crystal & case & functional & remark & energy relative to the wurtzite phase [meV per formula unit] \\
\hline
B1-phase AlN with Li occupying 12.5% and Hf occupying 25% of cation sites & no applied stress, one SQS realization with cell contents Al$_{30}$Hf$_{12}$Li$_{6}$N$_{48}$ & HSE06 on r2SCAN+rVV10 geometries & the same calculation in r2SCAN+rVV10 missed its lab check & 74.3 \\